## silicon (100) (clean p(2×2) buckled-dimer starting surface, added chlorine coverage 10.2 nm⁻²), one impact of a neutral 25 eV Ar atom, incident along the normal, aimed at a point 0.1 Å from the highest atom, which is Cl, on a line that passes 0.10 Å from Cl 1.0 Å above the top and 1.68 Å from Si at the top, slab at 0 K, depths below the host's highest atom, negative above it
r2SCAN molecular dynamics results
remark: one trajectory, not a mean
net potential-energy increase ΔEp after 1.2 fs: 0.00 eV
net potential-energy increase ΔEp after 7.1 fs: 0.11 eV
net potential-energy increase ΔEp after 13.1 fs: 1.33 eV
net potential-energy increase ΔEp after 19.5 fs: 7.85 eV
net potential-energy increase ΔEp after 24.4 fs: 12.60 eV
net potential-energy increase ΔEp after 46.1 fs: 6.22 eV

## MoOCl2 adsorbed on Mo(110)
rev-vdW-DF2 results
remark: this method missed its lab check; some starts fell apart, so it may be short-lived
E_ads (negative if bound): -5.08 eV
formation energy w.r.t. Mo(s) + HCl(g) + H2O(g) + H2(g): -4.00 eV

## amorphous Al2O3 with 7.2 F/nm², reaction Al* + F* + CH4(g) → Al(CH3)* + HF(g) at a top Al atom (originally bonded to 2 O and 2 F), 1.11 nm² supercell
r2SCAN+rVV10 results
remark: not checked against measurements; one patch of a glass that a learned potential made; the surface is metastable, as it has a lower form
reaction energy for uptake of the ligand: 1.91 eV

## the reaction SiCl2I2* → SiCl2I* + I* on Si-terminated tetragonal MoSi2(112)
rev-vdW-DF2 results
remark: this method missed its lab check; an adsorbate has partly split
forward activation barrier from the adsorbed reactant: 0.15 eV

## amorphous In-Ga oxide (In:Ga = 1:1), O atom (bonded to 4 In at 2.15 to 2.24 Å), defect-free, quenched sample 4
HSE06 on r2SCAN geometries results
remark: such values missed their lab check; a learned potential made the glass
C_Q(¹⁷O): 2.85 MHz

## antipolar orthorhombic (Pbca) Hf0.5Zr0.5O2 doped with 6.25 cat.% Si, polar-phase (111) in-plane lattice, ε∥ = -3%, this phase in its lowest-energy epitaxial orientation, single quasirandom Hf15Zr15Si2O64 supercell
HSE06 on r2SCAN+rVV10 geometries results
remark: not checked against measurements; the monoclinic phase is strongly distorted
energy with respect to the monoclinic-phase film: 83.2 meV per formula unit

## TiCpCl3 adsorbed on N/Ti-terminated TiN(100)
rev-vdW-DF2 results
minimum bond length from adsorbed-species chlorine to surface titanium: 2.60 Å
longest titanium-carbon bond length in the adsorbate: 2.38 Å
largest C-C bond length inside the adsorbate: 1.43 Å
longest titanium-chlorine bond length in the adsorbate: 2.39 Å

## cubic indium monophosphide (space group F-43m), Va_In-Va_P pair, charge +1, spin 1/2, about Cs symmetry, nucleus: In with 4 P at 2.53 to 2.58 Å, 2.55 Å from the atom with the most spin, mean of 2 alike
DD-PBE0 on HSE06 geometries results
site spin magnetisation (Voronoi-cell integration): 0.007 electrons

## β-Si3N4(0001) surface terminated with 6.0 NH2 and 6.0 NH per nm², band of the antisymmetric N-H stretch of NH2 bonded to Si (2 modes per cell) at the reacting site after the step N-MoF5* + NH3 → N-MoF4(NH2)* + HF (earlier: MoF6 binds at N-H and loses F as HF; one surface proton had also moved), 1.5 nm² surface cell
r2SCAN+rVV10 results
remark: such values missed their lab check in r2SCAN+rVV10; the product may have lower forms
intensity-weighted ⟨ν̃_harm⟩: 3602 cm⁻¹
anharmonic frequency (Morse estimate): 3444 cm⁻¹
vibrational wavenumber in the harmonic approximation with hydrogen exchanged for deuterium: 2654 cm⁻¹

## Ge(100)-(2×1) slab fully Cl-capped at the dimers, one Cl per dimer atom, etch step (*Ge)GeCl3 → *GeCl + GeCl2(g) (GeCl2 leaving; once the site has reacted with 2 Cl2), 1.28 nm² supercell
rev-vdW-DF2//r2SCAN+rVV10 results
remark: r2SCAN+rVV10 missed its lab check on barriers; includes the strain of a crowded layer
barrier height: 0.28 eV
backward barrier from the adsorbed product state: 0.52 eV

## NbSi2 in amorphous form, melt-quenched, static structure
PBEsol + Kubo-Greenwood results
remark: the same calculation in r2SCAN missed its lab check on glasses; such Si-rich glasses come out far too low; a learned potential made the glass
residual dc resistivity: 201 micro-ohm cm

## gaseous RuI2⁻, quartet, anion of: ruthenium diiodide
ωB97X-D3(BJ) results
harmonic frequency ω_1 (of 4 modes, lowest first): 44 cm⁻¹
harmonic frequency ω_2 (of 4 modes, lowest first): 44 cm⁻¹
harmonic frequency ω_3 (of 4 modes, lowest first): 138 cm⁻¹
harmonic frequency ω_4 (of 4 modes, lowest first): 240 cm⁻¹

## Sr + Nb system (two neutral atoms in free space), lowest electronic state found, relative to the separated-atom limit
scalar-relativistic PBE0 results
remark: not checked against measurements
potential energy of interaction with the atoms 1.3 Å apart: 56.76 eV
potential energy of interaction with the atoms 1.4 Å apart: 37.49 eV
potential energy of interaction with the atoms 1.5 Å apart: 24.54 eV
potential energy of interaction with the atoms 1.6 Å apart: 15.94 eV
potential energy of interaction with the atoms 1.8 Å apart: 6.574 eV
potential energy of interaction with the atoms 2 Å apart: 2.654 eV

## gas-phase reaction CH3C(CH2)OH → CH2C(CH2)OH + H
PBE0-D3(BJ) results
remark: not checked against measurements
enthalpy of reaction at 298 K: 361.3 kJ/mol
reaction entropy at 298 K and 1 bar: 116 J/(mol K)

## unsupported 8-cation-layer (101) slab cleaved from ferroelectric o-HfO2 (Pca21), P along c, adsorption of 1 OH⁻ on the P+ surface and 1 H⁺ on the P− surface per 36 Å²
r2SCAN+rVV10 results
remark: the same calculation in HSE06 missed its lab check; sensitive to the arrangement of H; the k-mesh can miss a band edge
ionization energy from the bulk VBM at the positive polar surface: 6.36 eV
ionization energy (IE) from the bulk VBM at the face with negative polarization charge: 6.16 eV

## amorphous SiO2 with 4.1×10¹⁴ OH/cm², reaction O-H* + AlMe2(OiPr) → O-AlMe(OiPr)* + CH4 (AlMe2(OiPr) = isopropoxodimethylaluminium) at a full inhibitor layer of (dimethylamino)trimethylsilane (bound by SiMe3(NMe2) + H* → SiC3H9* + C2H7N; 2.8 per nm²), less one molecule per cell,, surface cell area 1.45 nm²
ωB97M-V//r2SCAN+rVV10 results
remark: not checked against measurements; one patch of a glass that a learned potential made; the slab has a lower form
ΔE_rxn (separated reactants → adsorbed products): -2.14 eV

## zinc-blende AlAs (space group F-43m), interstitial Mg
DFT-HSE06 results
remark: a lower state may be missing; the guest may have taken a host atom's site; this method missed its lab check
trap level Et − Ev (0/+2): 1.72 eV
trap depth Ec − Et (0/+2): 0.37 eV

## orthorhombic antipolar ZrO2 (space group No. 61, Pbca) containing scandium on 6.25% of its cation sites and charge-balancing oxygen vacancies on 1.56% of its O sites, polar-phase (111) in-plane lattice, ε∥ = +2%, this phase in its lowest-energy epitaxial orientation, single quasirandom Zr30Sc2O63 supercell
HSE06 on r2SCAN+rVV10 geometries results
remark: not checked against measurements
highest occupied state relative to that of the polar Pca2_1 film (anion alignment): -0.07 eV
ΔE_CBM vs polar Pca21 film (anion alignment): 0.02 eV

## polar orthorhombic (Pca21) Hf0.5Zr0.5O2 with Gd on 12.5% of the cation sites and Ta on 12.5% of the cation sites, stress-free, one quasi-random Hf12Zr12Gd4Ta4O64 cell, single domain, axis 1 the long one and 3 along the polarization as counted from fluorite
DFT-HSE06 results
remark: not checked against measurements
C11: 284 GPa
C22: 380 GPa
C33: 368 GPa
C23: 121 GPa
C13: 78 GPa
C12: 110 GPa

## pentatitanium trisilicide (Ti5Si3) (space group P6_3/mcm), stoichiometric composition
PBEsol + transition-state theory with r2SCAN vibrations results
remark: the same calculation in r2SCAN missed its lab check on diffusion in compounds; a lower path may exist
Ea of Si net-transport diffusivity (not tracer) at 300 °C, ∥ c: 3.95 eV
log10 D_Si (cm²/s) at 100 °C, ∥ c, net transport, not tracer: -52.8
log10 D_Si (cm²/s) at 300 °C, ∥ c, net transport, not tracer: -34.2
log10 D_Si (cm²/s) at 400 °C, ∥ c, net transport, not tracer: -29.0

## TaRh2 (space group Pnma), relaxed using the r2SCAN functional, b the shortest axis and c the longest
LAK + Boltzmann transport with a constant mean free path results
remark: the same calculation in r2SCAN missed its lab check
295 K ordinary Hall coeff. (low field, B along a, − for electrons, + for holes): 2.31 ×10⁻¹⁰ m³/C
ordinary low-field Hall coefficient RH for B ∥ b at 295 K (negative for electrons): 9.34 ×10⁻¹⁰ m³/C
ordinary weak-field Hall coefficient at 295 K with the field along the c axis (negative for electron-like carriers): 16.7 ×10⁻¹⁰ m³/C
295 K ordinary Hall coeff. (low field, avg. over directions, − for electrons, + for holes): 9.46 ×10⁻¹⁰ m³/C

## gas-phase reaction [ZnCl(NEtMe)]2 → 2 ZnCl(NEtMe)
a collision-limit estimate on ωB97M-V//PBE0-D3(BJ) results
remark: not checked against measurements; unsure, as CCSD(T) disagrees
log10 of an upper bound on the high-pressure rate constant in s⁻¹ at 200 °C: 1.1
log10 of an upper bound on the high-pressure rate constant in s⁻¹ at 300 °C: 4.5
log10 of an upper bound on the high-pressure rate constant in s⁻¹ at 400 °C: 6.9

## gas-phase DEA process e⁻ + Mn(O2CH) → Mn + O2CH⁻
r2SCAN-D4//ωB97X-D3(BJ) results
remark: not checked against measurements
Eth (thermochemical, 0 K): 0.83 eV

## wurtzite cadmium(II) selenide, point defect W_Cd
DFT-HSE06 results
remark: a further charge may be stable
highest stable defect charge state: 2 e
lowest thermodynamically stable charge state: 0.00 e